{"compound": "substitutional Cl on Mo sites at the (103)[010] symmetric tilt grain boundary of C11b-MoSi2", "system": "solute on the roomiest Mo site, 0.99 nm² of boundary per solute atom", "method": "r2SCAN meta-GGA", "remark": "not checked against measurements", "segregation energy from a substitutional site in bulk MoSi2 (negative if bound) [eV]": -0.96}